Computed values

We ran a learned potential, quasi-harmonic to first order, on a structure that the potential relaxed and DFT didn't on Zr5Ir3S (P6_3/mcm, no. 193) and found that its MLIP-predicted CLTE at T = 300 K, averaged over the three axes is 9.1 ×10⁻⁶ K⁻¹, its average Grüneisen parameter at 300 K from a machine-learning potential is 2.17, its thermal pressure coefficient αK_T at 300 K (MLIP) is 4.67 MPa/K, its a-axis CTE at 300 K (MLIP) is 4.1 ×10⁻⁶ K⁻¹, its α_b (300 K, MLIP) is 4.1 ×10⁻⁶ K⁻¹ and its coefficient of linear thermal expansion parallel to c at 300 K (machine learning force field) is 19.0 ×10⁻⁶ K⁻¹. We ran r2SCAN on Na2GeO3 (Cmc21) and found that its mass density is 3.36 g/cm^3, its E_hull (compound itself excluded from the hull) is -60 meV/atom and its atomisation energy per atom is 4.37 eV/atom. Experimentally, it has a density of 3.31 g/cm³ (295 K). When CaTe3 (Im-3m) is calculated with r²SCAN+rVV10, the V/N is 32.5 Å³/atom. When YBiTe6 (Amm2, no. 38) is calculated with r²SCAN+rVV10, the hyperbolic bandwidth is 1.03 eV, the CIE 1976 a,b chroma is 4, the perceptual lightness L* is 80, the red–green coordinate a* is 4, the b* (yellowness/blueness) is -1 and the minimum ħω_p over polarizations is 0.32 eV. When Ga2AlN3 (Pmn2_1, no. 31) is calculated with r²SCAN with spin-orbit coupling, the valley splitting at the valence band maximum (r2SCAN) is 0.000 meV. We ran r2SCAN on lithium scandium pyrophosphate (P2_1, no. 4) and found that its electronic contribution to the dielectric constant from r2SCAN is 2.67. When calcite-type lutetium borate is calculated with r²SCAN, of the electrons alone, at long wavelengths, the refr. index is 1.806 and the optical anisotropy Δn is 0.080. We ran HSE06 on KSnO2F (P4/mmm) and found that its computed energy gap is 1.54 eV.